First-principles data

SiH3SiH2SiH2 adsorbed on Si-terminated MnP-type RhSi(011) (axes b < a < c) precovered with 4.4 CH2CHCH2 per nm², 1.58 nm² cell by optB88-vdW//rev-vdW-DF2 (remark: the same calculation in rev-vdW-DF2 missed its lab check on clean surfaces; a bond is so stretched that an adsorbate may be little more than its pieces; the layer rearranges into a higher form than its reference, and a lower one may exist) -> E_f (vs. SiH₄(g), H₂(g)) -0.84 eV, change in adsorption energy relative to the clean surface (positive = weaker binding) 0.69 eV
oxygen interstitial close to the amorphous Al₂O₃/amorphous SiO₂ interface, 2.0 Å into the amorphous Al2O3 from interface 1, bonded to 3 Al at charge +2, bonded to 4 Al at charge -2, Fermi level at the VBM of amorphous Al2O3, against O2 molecules by hybrid DFT (HSE06) (remark: one site in one model; includes a wider rearrangement of the stack; not converged with the cell's size; an unsure charge correction; not checked against measurements) -> E^f (q = -2) 3.36 eV
oxygen interstitial in a-In₂O₃, mean over sites, Fermi level at the conduction band minimum, against ½O2 by HISS (remark: a learned potential made the glass; not checked against measurements, and a related check on crystals missed) -> defect formation energy E^f[X^q] for q = -2 -1.23 eV
Sc(cyclo[CCHCHCHCH])(Me-amd)Cp adsorbed on Sc/Si-terminated ScSi(010) (axes c < a < b), Me-amd: N,N'-dimethylacetamidinate by RPBE//rev-vdW-DF2 (remark: the same calculation in rev-vdW-DF2 missed its lab check; an adsorbate's ring lies on the surface, and has nearly left its metal) -> ΔE_form (ref. Sc(s), CH₄(g), NH₃(g), H₂(g)) 15.13 eV
atomic N on MeCp/Rh(111) (1.9 MeCp per nm²), 1.57 nm² cell by RPBE//rev-vdW-DF2 (remark: the same calculation in rev-vdW-DF2 missed its lab check on clean surfaces) -> E_f (vs. NH₃(g), H₂(g)) 0.79 eV
CH₃CH₂CH₂C on the Al/Cu-terminated (101) facet of the θ phase of CuAl₂ by RPBE//rev-vdW-DF2 (remark: the same calculation in rev-vdW-DF2 missed its lab check) -> E_f (vs. CH₄(g), H₂(g)) 4.63 eV
dmap adsorbed on Al-terminated Ni2Al3(10-11), dmap: 1-dimethylamino-2-propoxide by rev-vdW-DF2 (remark: this method missed its lab check) -> formation energy referenced to gas-phase CH₄, H₂O, NH₃ and H₂ 1.88 eV
a-InGaZnO₄ (cooled at 3 K/ps) with interstitial Cl, mean over sites, Fermi level at the conduction band minimum, against ½Cl2 by HSE06 (relaxed in HSE06) (remark: a learned potential made the glass; not checked against measurements) -> defect formation energy E^f[X^q] for q = -1 -0.67 eV
SiH₃SiH₂* on Co/Si-terminated CoSi(100) precovered with 8.5 Cl*/nm², 1.17 nm² cell by r2SCAN+rVV10//rev-vdW-DF2 (remark: the same calculation in rev-vdW-DF2 missed its lab check on clean surfaces; the surface itself rearranges; the layer rearranges into a higher form than its reference, and a lower one may exist; the slab's lower magnetic state isn't used) -> E_f (vs. SiH₄(g), H₂(g)) 0.32 eV, change in adsorption energy relative to the clean surface (positive = weaker binding) 3.12 eV
CHOH on acac-precovered Ru(0001) (2.5 acac/nm²), 1.59 nm² cell, acac: acetylacetonate by RPBE//rev-vdW-DF2 (remark: the same calculation in rev-vdW-DF2 missed its lab check on clean surfaces) -> formation energy relative to CH₄(g), H₂O(g) and H₂(g) 2.13 eV
CH₂CH₂OH adsorbed on the (110) face of molybdenum with an existing adlayer of 2.3 EtCp/nm², 1.75 nm² cell by RPBE//rev-vdW-DF2 (remark: the same calculation in rev-vdW-DF2 missed its lab check on clean surfaces) -> formation energy relative to CH₄(g), H₂O(g) and H₂(g) 3.63 eV
O vacancy near the interface of amorphous SiO₂ on monolayer MoS₂, 7.5 Å into the amorphous SiO2 from interface 1, at a site bonded to 2 Si, Fermi level at the VBM of monolayer MoS2, against O2 molecules by r2SCAN+rVV10 (remark: one site in one model; not checked against measurements) -> E^f (q = +1) 7.51 eV, E^f (q = 0) 5.89 eV
CF3C(O)CC(CF3)O adsorbed on Ir(100) by optB88-vdW//rev-vdW-DF2 (remark: the same calculation in rev-vdW-DF2 missed its lab check) -> formation energy referenced to gas-phase H₂O, CH₄, HF and H₂ 8.09 eV
O vacancy near the interface of HfO₂/SiO₂ on Si(110), 1.2 Å into the amorphous SiO2 from interface 1, the upper (110) face of Si against SiO2, at a site bonded to 2 Si, Fermi level at the VBM of Si, against O2 molecules by HISS (remark: one site in one model; a charge may be bound only by the small cell; not checked against measurements) -> E^f (q = -2) 9.57 eV
polar-face SiO₂/4H-SiC structure with one Si atom near the interface replaced by As, 2.5 Å into the amorphous SiO2 from interface 2, the C face, (000-1), of 4H-SiC against SiO2, at a site bonded to 1 C + 3 O, Fermi level at the VBM of 4H-SiC, against grey As and Si by DFT (r2SCAN) (remark: one site in one model; its depth differs with its charge; not checked against measurements) -> E^f (q = +1) 4.37 eV
CH₃C(CH)NC(CH₂)NC(CH₂)CH₃ adsorbed on the Al/Cu-terminated (001) surface of η2-CuAl, indexed with b < c < a by RPBE//rev-vdW-DF2 (remark: the same calculation in rev-vdW-DF2 missed its lab check) -> formation energy relative to CH₄(g), NH₃(g) and H₂(g) 10.22 eV